Compound & System & Theory & Remark & Result \\
\hline
one excess H2O in molecular or dissociated (2 OH) form in a-InGaZnO$_{4}$ with its density lowered to 5.53 g/cm³ & at a site beside a void where it rests at charge 0 as two hydroxyls, with O bonded to Ga at 1.97 Å, Zn at 2.01 Å, and O bonded to Ga at 1.90 Å, Ga at 1.91 Å, Fermi level at the conduction band minimum, against water vapour & HISS & a learned potential made the glass; not checked against measurements, and a related check on crystals missed; without dispersion; one site in one model; includes a lasting rearrangement of the glass & ΔE$_{f}$ (charge 0) -0.91 eV \\
c-C(CH$_{2}$CH$_{3}$)(O)CHCHCHCH/Ru(0001) & - & r2SCAN+rVV10//rev-vdW-DF2 & the same calculation in rev-vdW-DF2 missed its lab check & formation energy relative to CH$_{4}$(g), H$_{2}$O(g) and H$_{2}$(g) 6.01 eV \\
PF adsorbed on Rh(211) & - & rev-vdW-DF2 & this method missed its lab check & formation energy relative to HF(g), PH$_{3}$(g) and H$_{2}$(g) -3.35 eV \\
SiHI adsorbed on Mo(110) & - & RPBE//rev-vdW-DF2 & the same calculation in rev-vdW-DF2 missed its lab check; some starts fell apart, so it may be short-lived & formation energy relative to SiH$_{4}$(g), HI(g) and H$_{2}$(g) -2.19 eV \\